{"compound": "ZrFeNi2Pd2", "space_group": "Imm2", "method": "LDA", "remark": "doubtful: it includes the strain energy of another functional's geometry", "energy of mixing from ZrFeNi4 and ZrFePd4 in the F-43m structure [meV/atom]": 16.95}
{"compound": "Ba4Sr4Cu3AgSb4", "space_group": "P-43m", "method": "HSE06", "calculated band gap [eV]": 0.42}
{"compound": "ordered PdIn0.5Ga0.5", "space_group": "P63/mmc", "method": "r2SCAN", "lattice constant a [Å]": 4.181, "lattice constant c [Å]": 9.061, "density [g/cm³]": 9.623, "mean distance to the nearest neighbour [Å]": 2.616, "shortest distance between two atoms [Å]": 2.551}
{"compound": "Ru3Sc4Si(110) slab", "space_group": "P4/mmm", "system": "9.1 Å slab", "method": "PBEsol", "density of states within about 0.2 eV of the Fermi level [states/eV per atom]": 0.811}
{"compound": "WLa2N4(010) slab", "space_group": "Fddd", "system": "10.6 Å slab", "method": "HSE06", "surface energy [J/m²]": 1.27}
{"compound": "tetragonal ReCaBa2O6(100) slab", "system": "11.8 Å slab", "method": "PBEsol", "density of states within about 0.2 eV of the Fermi level [states/eV per atom]": 0.522}
{"compound": "Pt2Sc2Mg", "space_group": "P4/mbm", "method": "r2SCAN", "density of states within about 0.4 eV of the Fermi level [states/eV per atom]": 0.693}
{"compound": "ZrInSn", "space_group": "Cmcm", "method": "PBEsol", "density of states within about 0.2 eV of the Fermi level [states/eV per atom]": 0.502, "shear modulus (Hill average) [GPa]": 55.74, "Young's modulus (Hill average) [GPa]": 139.6, "Poisson's ratio (Hill average)": 0.252, "longitudinal speed of sound in a polycrystal [km/s]": 4.545, "transverse speed of sound in a polycrystal [km/s]": 2.616}